tetragonal NbAs (I4_1md, #109), suspended (001)-oriented film, 0.59 nm in thickness,, 4 atomic layers thick, inequivalent surfaces, Nb-terminated top covered by an ordered oxygen overlayer at 8.3 atoms nm⁻² | RPBE on rescaled r2SCAN geometries (remark: this method missed its lab check on elements' work functions) | work function Φ averaged over both faces: 5.05 eV
Au on Ag(100) in pseudomorphic registry, 3 monolayers | r2SCAN+rVV10 | electronic work function (EWF): 5.20 eV | closest film–substrate contact to Ag, first film layer: 2.89 angstrom | atoms-in-molecules (AIM) charge per atom of the first layer: -0.11 e | magnitude of the Hirshfeld spin moment per top-layer atom: 0.00 μ_B | surface-layer d-band centre with respect to the Fermi level: -3.52 eV
one Sn atom on free-standing monolayer 1H-TaS2 with two S vacancies, one in each face and as close as they can be, where it lands, in a periodic sheet of 46 atoms | rev-vdW-DF2 | E_vac − EF on the atom's side: 5.69 eV
adlayer of MoCp on Mo(110), slab cell with a surface area of 1.75 nm² | rev-vdW-DF2 | Φ(θ = 0.6 nm⁻²): 4.57 eV | average Bader charge per adsorbate at a coverage of 0.6 nm⁻²: 0.08 e | Φ(θ = 1.7 nm⁻²): 4.01 eV | average Bader charge per adsorbate at a coverage of 1.7 nm⁻²: -0.06 e | Φ(θ = 2.9 nm⁻²): 3.62 eV | average Bader charge per adsorbate at a coverage of 2.9 nm⁻²: -0.46 e
cubic Ta (Im-3m, #229), suspended (100)-oriented film, 1.16 nm in thickness,, 7-atomic-layer-thick film | DFT-r2SCAN (remark: this method missed its lab check on elements' work functions) | workfunction ϕ: 3.81 eV
orthorhombic Ru2Si (Pnma, #62), free-standing [001] NW (diameter 0.45 nm), 9 atoms per unit cell, composition Ru6Si3 | PBEsol on rescaled r2SCAN geometries (remark: this method missed its lab check on elements' work functions; partly reconstructed from the ideal cut) | workfunction ϕ: 4.46 eV
Fe on Pd(100) in pseudomorphic registry, 3 monolayers | r2SCAN+rVV10 (remark: the slab's magnetism may be an artefact) | electronic work function (EWF): 3.96 eV | closest film–substrate contact to Pd, first film layer: 2.58 angstrom | atoms-in-molecules (AIM) charge per atom of the first layer: 0.35 e | magnitude of the Hirshfeld spin moment per top-layer atom: 3.20 μ_B | surface-layer d-band centre with respect to the Fermi level: -1.54 eV
NO(ads) on Ni(111), slab cell with a surface area of 0.85 nm² | rev-vdW-DF2 | Φ(θ = 14.2 nm⁻²): 5.87 eV | average Bader charge per adsorbate at a coverage of 14.2 nm⁻²: -0.37 e | Φ(θ = 15.3 nm⁻²): 6.38 eV | average Bader charge per adsorbate at a coverage of 15.3 nm⁻²: -0.41 e
an adlayer of NH3 on Al/Sc-terminated Al3Sc(111), 1.16 nm² cell | rev-vdW-DF2 | Φ(θ = 0.9 nm⁻²): 3.77 eV | average Bader charge per adsorbate at a coverage of 0.9 nm⁻²: 0.00 e | Φ(θ = 3.4 nm⁻²): 2.47 eV | average Bader charge per adsorbate at a coverage of 3.4 nm⁻²: -0.05 e | Φ(θ = 4.3 nm⁻²): 2.28 eV | average Bader charge per adsorbate at a coverage of 4.3 nm⁻²: -0.09 e
bare Pt(111), 1.07 nm² cell | r2SCAN+rVV10 (remark: its electronic state is in doubt) | vacuum level relative to the Fermi level, E_vac − EF: 5.82 eV
H-covered Ir(100) at a coverage of 20.4 H atoms/nm², starting from the clean surface, 1.18 nm² slab cell | RPBE//r2SCAN+rVV10 (remark: r2SCAN+rVV10 missed its lab check on level shifts) | electronic work function: 4.91 eV | shift in work function (ΔΦ) caused by the surface modification: -0.49 eV
H-covered Cu(110) at a coverage of 5.6 H atoms/nm², starting from the clean surface, 0.72 nm² slab cell | rev-vdW-DF2//r2SCAN+rVV10 (remark: r2SCAN+rVV10 missed its lab check on level shifts) | electronic work function: 4.85 eV | shift in work function (ΔΦ) caused by the surface modification: 0.12 eV